Simulation summary

According to r²SCAN+rVV10, the ligand transfer F* + GaCl3 → Cl* + GaFCl2, which hands Cl to a top In atom (originally bonded to 3 O and 3 F) on fluorinated (111) facet of bixbyite In2O3 carrying 3.4 F per square nanometre (1.78 nm² supercell) has a ΔZPE of the transition state relative to the separated reactants of 0.05 eV and a ZPVE correction to ΔE_rxn (separated products relative to separated reactants) of 0.01 eV.